DFT results

Task: estimate the CHGNet 0.3.0 (machine-learned potential) result for cubic Ca$_6$CrSO$_7$ in F-43m, no. 216 (remark: without LO-TO splitting).
Answer: highest phonon wavenumber at q = 0 (without LO–TO splitting) 495 cm^-1

Q: What does HSE06 give for trigonal Cu$_2$HfP$_2$ in P-3m1, no. 164 (remark: without LO-TO splitting)?
A: The highest phonon wavenumber at q = 0 (without LO–TO splitting) is 351 cm^-1.

Q: What does PBEsol give for tetragonal Sc$_4$PSe$_3$ in I4/mmm, no. 139 (remark: without LO-TO splitting)?
A: The highest phonon wavenumber at q = 0 (without LO–TO splitting) is 376 cm^-1.

Task: estimate the PBEsol result for hexagonal YAuSi in P6$_3$/mmc, no. 194 (remark: without LO-TO splitting).
Answer: highest phonon wavenumber at q = 0 (without LO–TO splitting) 329 cm^-1

Task: estimate the r2SCAN result for tetragonal TlLiZnS$_2$ in I-4m2, no. 119 (remark: without LO-TO splitting).
Answer: highest phonon wavenumber at q = 0 (without LO–TO splitting) 436 cm^-1

Task: estimate the rVV10 result for hexagonal Ca$_4$PdCuZn$_2$ in P-6m2, no. 187 (remark: without LO-TO splitting).
Answer: highest phonon wavenumber at q = 0 (without LO–TO splitting) 208 cm^-1

Q: What does PBEsol give for ScPtCo2 in P4/mmm (remark: doubtful: it relaxed to a cell whose proportions differ from the given one's by over 8%; without LO-TO splitting)?
A: The highest phonon wavenumber at q = 0 (without LO–TO splitting) is 285 cm^-1.

Q: What does PET-MAD-S 1.6 (machine-learned potential) give for rhombohedral MgSn$_2$Bi$_2$ in R-3m, no. 166 (remark: without LO-TO splitting)?
A: The highest phonon wavenumber at q = 0 (without LO–TO splitting) is 155 cm^-1.

Q: What does PET-OMat-S (machine-learned potential) give for Cu3HgZn in C2/c (remark: without LO-TO splitting)?
A: The highest phonon wavenumber at q = 0 (without LO–TO splitting) is 197 cm^-1.

Task: estimate the MACE-MPA-0 (machine-learned potential) result for tetragonal ordered In$_{0.25}$Sc$_{0.25}$Al$_{0.5}$N in I-4m2, no. 119 (remark: without LO-TO splitting).
Answer: highest phonon wavenumber at q = 0 (without LO–TO splitting) 570 cm^-1

Task: estimate the EAM (force field) result for orthorhombic Mo$_2$Ni$_3$Au$_3$ in Pmmn, no. 59 (remark: doubtful: it relaxed to a cell whose proportions differ from the given one's by over 8%; without LO-TO splitting).
Answer: highest phonon wavenumber at q = 0 (without LO–TO splitting) 245 cm^-1

Q: What does PET-OMat-S (machine-learned potential) give for tetragonal Ir$_5$Al in P4/mmm, no. 123 (remark: without LO-TO splitting)?
A: The highest phonon wavenumber at q = 0 (without LO–TO splitting) is 306 cm^-1.

Q: What does MACE-MPA-0 (machine-learned potential) give for rhombohedral Rb$_2$KCu$_3$P$_2$ in R-3m, no. 166 (remark: without LO-TO splitting)?
A: The highest phonon wavenumber at q = 0 (without LO–TO splitting) is 354 cm^-1.

Task: estimate the EAM (force field) result for hexagonal ZrCo$_5$ in P6/mmm, no. 191 (remark: without LO-TO splitting).
Answer: highest phonon wavenumber at q = 0 (without LO–TO splitting) 415 cm^-1

Task: estimate the SevenNet-0 (machine-learned potential) result for Au5Mn2Sb in I4/mmm (remark: without LO-TO splitting).
Answer: highest phonon wavenumber at q = 0 (without LO–TO splitting) 199 cm^-1

Q: What does MACE-MPA-0 (machine-learned potential) give for tetragonal BaPbTa$_2$O$_6$ in P4/mmm, no. 123 (remark: without LO-TO splitting)?
A: The highest phonon wavenumber at q = 0 (without LO–TO splitting) is 498 cm^-1.